Simulation summary

[r2SCAN meta-GGA] Mn atom at the coincidence-site interface of the (0001) face of Ru with the Al-terminated (0001) face of α-Al2O3, most stable site, solute coverage 1 atom per 0.76 nm², 3:1 coincidence cell, 30° rotation, Al2O3 strained -1.6% and -1.6% (remark: an idealized interface, with no sites tried inside the Al2O3): nearest O neighbour distance from the Mn solute = 2.19 angstrom, nearest Al neighbour distance from the Mn solute = 2.57 angstrom, nearest Ru neighbour distance from the Mn solute = 2.64 angstrom, magnetic moment of the Mn solute (Hirshfeld) = 3.45 Bohr magnetons, Voronoi volume of the Mn solute = 13.4 Å3